* gas-phase dissociation ZrCl(NMe2) → Zr(NMe2) + Cl: ωB97M-V//ωB97X-D3(BJ) (remark: not checked against measurements; a ground state's spin is unsure) bond dissociation energy at 0 K 5.17 eV
* ferroelectric orthorhombic HfO2, Al_Hf defect, charge +1, spin 1, about C1 symmetry, nucleus: Al with 6 O at 1.92 to 2.02 Å, part of the defect, 1.96 Å from the atom with the most spin: r2SCAN on HSE06 geometries (remark: a lower, rearranged state exists; the electron may be partly the host's own; the isotropic part lacks core polarization) isotropic ²⁷Al hyperfine coupling a -19.5 MHz, axial ²⁷Al hyperfine coupling b (A∥ = a + 2b) -0.30 MHz
* hydroxylated wurtzite ZnO(0001), with 5.6 bridging OH per nm², reaction OH* + CF3COOH → O2CCF3* + H2O (surface group's replacement), 1.08 nm² cell: r2SCAN+rVV10 (remark: the polar slab has an unscreened field; the product isn't quite the equation's) length of the new Zn-O bond in the product 2.08 Å
* Se1 Zn1 [F-43m, cubic], interstitial sodium at an intrinsic stacking fault on the (111) plane, net charge +1 e: r2SCAN meta-GGA (remark: not checked against measurements) segregation energy (on the lowest site in the fault, negative if bound, from the side of the polar fault on which the guest's energy is lower) -0.327 eV
* rutile modification of TiO2, pseudomorphic (100) film on WO2, C2 symmetry, referred to the ideal rutile axes: DFT (PBEsol) (remark: not checked against measurements; undoped rutile TiO2 comes out much too soft) mean polar displacement of Ti along a 0.000 Å, mean polar displacement of Ti along b 0.000 Å, mean polar displacement of Ti along c 0.002 Å, ionic polarization from formal charges 0.4 μC/cm²
* N1 Ti1 [Fm-3m, cubic], Fe_N defect: optB86b-vdW on r2SCAN geometries (remark: not checked against measurements) solution energy (against bulk Fe and N2) 6.50 eV
* PSG with a 1:8 P:Si atomic ratio (modeled as Si32P4O74), reaction Si-O + H2 → Si-H + H-O of one molecule with one Si-O bond, at a representative 1.62 Å Si–O bond, attacked Si coordinated by 4 O, leaving O by 2 Si, Si–O–Si angle 148°, before adsorption of the molecule: r2SCAN+rVV10 (remark: the glass is a bond-switching model) Bader charge of the attacked Si 3.28 e, Bader charge of the leaving O -1.64 e
* O grain boundary diffusion along the Σ9 (221)[1-10] symmetric tilt boundary in fcc Rh: DFT (PBEsol) (remark: the same calculation in r2SCAN missed its lab check) migration barrier of the interstitial O (along [1-10]) 0.18 eV, migration barrier of the interstitial O (along [11-4]) 1.74 eV
* an isolated pair of neutral N and Sn atoms, lowest electronic state found, relative to the separate atoms: scalar-relativistic MP2 (remark: not checked against measurements) interaction energy (0.45 Å apart) 992.3 eV, interaction energy (0.5 Å apart) 735.0 eV, interaction energy (0.6 Å apart) 411.0 eV, interaction energy (0.7 Å apart) 240.0 eV, interaction energy (0.8 Å apart) 146.0 eV, interaction energy (0.9 Å apart) 91.46 eV
* low-cristobalite SiO2 (101) facet terminated by single silanols at 4.9/nm², O atom (in C2H8HfInO3; bonded to Hf and In; accepting an H bond from O) of the adsorbed product of the step Hf-O-H* + InMe3 → Hf-O-InMe2* + CH4 (earlier: HfCl4 binds at O-H and loses Cl as HCl, then H2O replaces the grafted group's Cl with OH, releasing HCl (three times)), θ = 0.61 nm⁻²: r2SCAN+rVV10 (remark: the product may have lower forms) bond length O-Hf 1.94 Å, bond length O-In 2.14 Å, hydrogen-bond length from H to its acceptor (accepted from O) 1.65 Å, height above the adsorbate-free surface's top heavy atom 1.3 Å
* homogeneous gas-phase silylation step SiH2Cl2 + SiHCl3 → SiH2ClSiCl3 + HCl: CCSD(T)//ωB97X-D3(BJ) (remark: not checked against measurements) reaction enthalpy at 298 K 97.5 kJ/mol
* Cl-doped amorphous In-Zn-O (one Cl_O, In:Zn = 1:3), on a fourfold O site with Zn (1.92, 2.15 Å) and In (2.17, 2.43 Å) neighbors in the pristine host, Fermi energy at the conduction band edge, with respect to ½Cl2 and ½O2: DD-PBE0 (remark: a learned potential made the glass; not checked against measurements; one site in one model) formation energy (charge +1) 1.85 eV